Simulation summary

crystal & space group & method & calculated E$_{g}$ (direct) [eV] & calculated band-gap energy (incl. SOC) [eV] & ρ$_{calc}$ [g/cm^3] & energy relative to competing phases [meV per atom] \\
\hline
KAcS2 & R-3m & HSE06 & 3.96 & 3.73 & 4.39 & -103 \\